Calculated properties

With TPSS, we obtain for HfTiO4 (space group I41md) (+1.5% biaxial strain in the (001) plane) a volume of 12 Å³/atom. When InP (F-43m) is measured, the density is 4.81 g/cm³ and a = 5.869 Å (cubic). Calculations on zinc-blende InP (space group F-43m) with DFT (PBEsol) yield a density of 4.778 g/cm³, a mean distance to the nearest neighbour of 2.543 Å, a lattice constant a of 5.874 Å and a mean distance from the In site to its 4 nearest neighbours of 2.543 Å.